Simulation summary

SiF3N(CH3)2 on Si-terminated ZrSi2(021) (cell axes c < a < b); rev-vdW-DF2 (remark: this method missed its lab check); adsorption energy (negative values indicate binding): -0.50 eV; formation energy referenced to gas-phase CH4, NH3, SiH4, HF and H2: -3.08 eV